{"compound": "tetragonal Au4ZrSc5", "space_group": "P4/mmm", "method": "r²SCAN", "spectral position of the reflectivity minimum [nm]": 430, "reflectivity at the bottom of the spectral dip [%]": 33}